| Compound | Symmetry | Method | Result | expt. |
|---|---|---|---|---|
| Ni3Fe3O8 | C2/m | r2SCAN | crystal density 5.58 g/cm3; decomposition energy (negative if stable) 165 meV/atom; cohesive energy 4.93 eV/atom | - |
| Li6Ni13Si6O32 | C2/m | r²SCAN+U | crystal density 4.81 g/cm3; density of states at the Fermi level 0.30 per eV per atom | - |
| LiScSi2O6 | C2/c | PBE | crystal density 2.97 g/cm3; decomposition energy (negative if stable) 1 meV/atom; cohesive energy 6.27 eV/atom | - |
| LiTlI4 | C2 | PBE | crystal density 2.95 g/cm3; decomposition energy (negative if stable) 48 meV/atom; cohesive energy 2.07 eV/atom | - |
| Ba3ZrRuO7 | I4mm | r2SCAN | crystal density 6.50 g/cm3; decomposition energy (negative if stable) 22 meV/atom; cohesive energy 5.98 eV/atom; density of states at the Fermi level 0.26 per eV per atom | - |
| zinc aluminate spinel | Fd-3m | r2SCAN | crystal density 4.62 g/cm3; decomposition energy (negative if stable) -66 meV/atom; cohesive energy 5.76 eV/atom | density = 4.6083 g/cm³ (gahnite, X-ray density) |
| K2V(BO3)2 | R-3m | r²SCAN+rVV10 | crystal density 3.28 g/cm3; decomposition energy (negative if stable) 38 meV/atom; cohesive energy 5.86 eV/atom | - |
| AuTe2Br | Cmcm | r²SCAN+D4 | crystal density 7.69 g/cm3; density of states at the Fermi level 0.078 per eV per atom | - |
| Ni2TaGa | Fm-3m | r2SCAN | crystal density 11.77 g/cm3; cohesive energy 5.39 eV/atom; density of states at the Fermi level 0.48 per eV per atom | - |
| Cs2AgCrI6 | Fm-3m | r²SCAN+rVV10 | crystal density 5.21 g/cm3; decomposition energy (negative if stable) 27 meV/atom; cohesive energy 2.75 eV/atom | - |
| Ca3Ag4Pb2 | P-6m2 | r2SCAN | crystal density 7.16 g/cm3; decomposition energy (negative if stable) 30 meV/atom; cohesive energy 2.98 eV/atom; density of states at the Fermi level 0.25 per eV per atom | - |
| AuCd | I213 | r2SCAN | crystal density 13.60 g/cm3; decomposition energy (negative if stable) -3 meV/atom; cohesive energy 2.46 eV/atom; density of states at the Fermi level 0.25 per eV per atom | AuCd (trigonal, P31m): density = 14.02 g/cm³ (298 K, X-ray density, X-ray diffraction) |
| ZnBeS2 | R3m | r²SCAN+rVV10 | crystal density 3.41 g/cm3; cohesive energy 3.98 eV/atom | - |
| RbLaIrO6 | F-43m | PBE | crystal density 5.43 g/cm3; decomposition energy (negative if stable) 75 meV/atom; cohesive energy 4.92 eV/atom; density of states at the Fermi level 0.51 per eV per atom | - |
| Li2MgSn | Fm-3m | r2SCAN | crystal density 3.55 g/cm3; cohesive energy 2.38 eV/atom; density of states at the Fermi level 0.201 per eV per atom | - |
| CsSbTeO6 | Imma | PBE | crystal density 5.68 g/cm3; decomposition energy (negative if stable) -44 meV/atom; cohesive energy 4.04 eV/atom | - |